Simulation summary

[HSE06+D3(BJ)] an S vacancy with added O near the interface of amorphous Al2O3 on monolayer MoS2, 1.5 Å into the monolayer MoS2 from interface 1 (remark: one site in one model; not checked against measurements): O binding energy at fixed charge state q = 0 (free-atom reference, positive = bound) = 6.88 eV, binding energy relative to a free O atom, positive if bound, Fermi level at the valence-band top of 1L MoS₂ = 6.77 eV, binding energy (positive if bound) relative to a free O atom, Fermi level at mid-gap of monolayer MoS₂ = 6.88 eV, binding energy of O relative to the free atom (positive = bound), Fermi energy at the conduction band edge of monolayer MoS₂ = 6.09 eV